interfacial O-vacancy–NH complex at the orthorhombic HfO2(100)/amorphous SiO2 interface, depth into orthorhombic HfO2 from interface 1: 0.7 Å; TASK (remark: one site in one model; a metastable level in HSE06; the same calculation in HSE06 missed its lab check); trap energy above the o-HfO2 valence band maximum, +1/0 transition 1.20 eV